| Crystal | System | Functional | Remark | Result |
|---|---|---|---|---|
| reactant complex of the gas-phase protolysis Ni(tmeda)Cl2 + CH3OH → Ni(tmeda)(CH3O)Cl + HCl | triplet; tmeda: tetramethylethylenediamine | ωB97X-D3(BJ) | - | entropy at 298 K and 1 bar relative to the separated reactants -168.0 J/(mol K); total Hirshfeld charge on the first reactant's atoms -0.09 e; net spin population on the first reactant's atoms 1.96 |
| reactant complex of the gas-phase protolysis Ni(acac)2 + CH3OH → Ni(CH3O)(acac) + Hacac | triplet; Hacac: acetylacetone (enol), acac: acetylacetonate | ωB97X-D3(BJ) (ωB97X-V for some structures) | a ground state's spin is unsure | entropy at 298 K and 1 bar relative to the separated reactants -161.0 J/(mol K) |
| reactant complex of the gas-phase reaction Mo(MeCp)(CO)2(NO) + C6H5OH → Mo(OC6H5)(CO)2(NO) + MeCpH | singlet; second reactant: a molecular model of a phenolic hydroxyl; surface modeled: an oxidised carbon mask, or a resist; MeCpH: 1-methylcyclopentadiene | ωB97X-D3(BJ) | - | entropy at 298 K and 1 bar relative to the separated reactants -183.0 J/(mol K); total Hirshfeld charge on the first reactant's atoms 0.00 e |
| the product complex of the gas-phase ligand exchange NbI5 + Zn(C2H5)2 → Nb(C2H5)I4 + Zn(C2H5)I | singlet | ωB97X-D3(BJ) | - | entropy at 298 K and 1 bar relative to the separated reactants -178.6 J/(mol K); Nb-H distance (shorter additional bond between the two reactants) 2.32 Å; Nb-H Mayer bond order (shorter additional bond between the two reactants) 0.15; Nb-H distance (longer additional bond between the two reactants) 2.34 Å; Nb-H Mayer bond order (longer additional bond between the two reactants) 0.15; I-Zn distance (shorter additional bond between the two reactants) 2.70 Å |
| reactant complex of the gas-phase abstraction Ru(PhEt)(chd) + CH3 → Ru(cyclo[CH2CHCHCHCHCH])(PhEt) + CH4 | doublet; PhEt: ethylbenzene, chd: 1,3-cyclohexadiene | ωB97X-D3(BJ) | - | entropy at 298 K and 1 bar relative to the separated reactants -97.5 J/(mol K); total Hirshfeld charge on the first reactant's atoms -0.01 e; net spin population on the first reactant's atoms 0.02 |
| the product complex of the gas-phase reaction Al(CH3CH(CH3)O)(CH3)2 + Si(OH)(OSiH3)3 → Al(CH3CH(CH3)O)(CH3)(OH) + Si(CH3)(OSiH3)3 | singlet; second reactant: a molecular model of a lone silanol; surface modeled: silica | ωB97X-D3(BJ) | - | entropy at 298 K and 1 bar relative to the separated reactants -256.5 J/(mol K); Al-O distance (additional bond between the two reactants) 1.87 Å; Al-O Mayer bond order (additional bond between the two reactants) 0.59; O-Si distance (additional bond between the two reactants) 1.93 Å; O-Si Mayer bond order (additional bond between the two reactants) 0.56; total Hirshfeld charge on the first reactant's atoms 0.27 e |
| pre-reactive complex for gas-phase ligand exchange between MoI<sub>4</sub> and SiH<sub>2</sub>Cl<sub>2</sub> to form MoClI<sub>3</sub> and SiH<sub>2</sub>ClI | triplet spin state | ωB97X-D3(BJ) | - | entropy at 298 K and 1 bar relative to the separated reactants -136.2 J/(mol K); total Hirshfeld charge on the first reactant's atoms 0.02 e; net spin population on the first reactant's atoms 2.00 |
| the reactant complex of the gas-phase protolysis SiH3N(CH3)2 + HCOOH → SiH2(N(CH3)2)(OCHO) + H2 | singlet | ωB97X-D3(BJ) | - | entropy at 298 K and 1 bar relative to the separated reactants -158.2 J/(mol K); N-H distance (additional bond between the two reactants) 1.70 Å; N-H Mayer bond order (additional bond between the two reactants) 0.12; total Hirshfeld charge on the first reactant's atoms 0.11 e |